First-principles data

compound  space group  case  method  remark  result
tetragonal Cu₉In₂Ge  P4/mmm  +1% biaxial strain in the (110) plane  DFT (LDA)  -  density of states within about 0.4 eV of the Fermi level 0.297 states/eV per atom; energy relative to the unstrained cell 1.959 meV/atom; mean in-plane stress, positive in tension 2.429 GPa
Pb3Nb2SnO9  P-3m1  -  DFT-HSE06  -  density of states within about 0.4 eV of the Fermi level 0.303 states/eV per atom
monoclinic Hf₂Zr₂S₅Te₃  Pm  -2.4% uniaxial strain along [001]  HSE06+D3(BJ)  -  density of states within about 0.4 eV of the Fermi level 0.093 states/eV per atom
orthorhombic Sc₄GeTe₃  Cmmm  P2/m order  DFT-PBEsol  -  density of states within about 0.4 eV of the Fermi level 0.477 states/eV per atom; energy relative to the Cmmm order 0.000 meV/atom
rhombohedral Ti₇Cr₆  R3̄m  -  DFT-r2SCAN  -  density of states within about 0.4 eV of the Fermi level 1.163 states/eV per atom
orthorhombic MnFe₈Pd₂Ni  Pmm2  -  DFT-PBEsol  doubtful  density of states within about 0.4 eV of the Fermi level 1.121 states/eV per atom; spin polarisation near the Fermi level -21.48 %; largest spin moment on one atom 2.656 μB
rhombohedral Ge₅Si₈C  R3m  -  DFT (LDA)  -  density of states within about 0.4 eV of the Fermi level 0.076 states/eV per atom
cubic Mo₄CoGaS₈  F4̄3m  -  DFT-r2SCAN  -  density of states within about 0.4 eV of the Fermi level 0.329 states/eV per atom; spin polarisation near the Fermi level -70.43 %; largest spin moment on one atom 1.022 μB
monoclinic In₄Al₂NSb₅  Pm  -  DFT-PBEsol  -  density of states within about 0.4 eV of the Fermi level 0.175 states/eV per atom
trigonal GeSi₃C₃Sn  P3m1  -  DFT-r2SCAN  -  density of states within about 0.4 eV of the Fermi level 0.114 states/eV per atom
monoclinic Sb₅BP₆  C2/m  -  TM  -  density of states within about 0.4 eV of the Fermi level 0.224 states/eV per atom
trigonal Pb₃TaTi₂O₉  P3̄m1  -  DFT (LDA)  -  density of states within about 0.4 eV of the Fermi level 0.246 states/eV per atom